First-principles data

Compound  Symmetry  Case  Method  Remark  Result  expt.
unsupported GaN(110) film (NaCl structure, Fm-3m, 9 cation layers)  -  bare  PBEsol on r2SCAN+rVV10 geometries  not checked against measurements; unsure, as the film's gap is nearly or fully closed in r2SCAN+rVV10; it may have no barrier to the lower form; only metastable  surface energy (mean of both faces) 1.9 J m⁻²; excess energy over wurtzite bulk (P63mc) 1210.7 meV per cation; absolute difference in E_vac between the top and bottom surfaces 0.01 eV  -
slab model of the orthorhombic Pbcn Hf0.5Zr0.5O2 (111) surface (free-standing, 5 cation layers)  -  indexed on a 4.9 × 5.7 × 5.2 Å cell, Hf and Zr in alternate planes, with 2 × (O replaced by 2 F) on each face per 48 Å² cell  r2SCAN on r2SCAN+rVV10 geometries  not checked against measurements  surface energy (mean of both faces, relative to the crystal and free HF and H2O at 0 K) -0.3 J m⁻²; energy measured from bulk monoclinic (P21/c) and reservoirs of free HF and H2O at 0 K 23.7 meV per cation; bulk energy of the parent phase with respect to monoclinic P21/c bulk 107.4 meV per cation; absolute difference in E_vac between the top and bottom surfaces 0.06 eV  -
hexagonal cobalt (Co)  P6_3/mmc, hexagonal  (2-1-10) surface, unreconstructed, terrace ending in a close pair of planes, vicinal to (10-10), lowest-energy edge termination in PBEsol, whose least coordinated atom is Co with 7 neighbours  RPBE on rescaled PBEsol geometries  not checked against measurements  surface energy 2.2 J m⁻²  Co (phase not stated): mean surface energy = 2.282 J/m² (high temperature, printed temperature unit doubtful)
substrate-free cubic CeO2 film (Fm-3m fluorite phase, (111) orientation, 5 cation layers)  -  in-plane lattice relaxed, with areas as cut, bare  PBEsol on r2SCAN+rVV10 geometries  not checked against measurements  surface energy (mean of both faces) 0.7 J m⁻²; energy with respect to the fluorite-type bulk (Fm-3m) 235.0 meV per cation; absolute difference in E_vac between the top and bottom surfaces 0.01 eV  -
free-standing 4-cation-layer (0001) slab of hexagonal P-3m1 La2O3  -  indexed on a 3.9 × 3.9 × 6.1 Å cell, at -2% biaxial strain, bare  PBEsol on r2SCAN+rVV10 geometries  not checked against measurements  surface energy (mean of both faces, relative to the equally strained crystal) 0.7 J m⁻²; energy relative to the bulk hexagonal (P-3m1) phase without strain 292.0 meV per cation; energy of the equally strained crystal that it was cut from relative to the bulk hexagonal (P-3m1) phase without strain 10.5 meV per cation; absolute difference in E_vac between the top and bottom surfaces 0.00 eV  -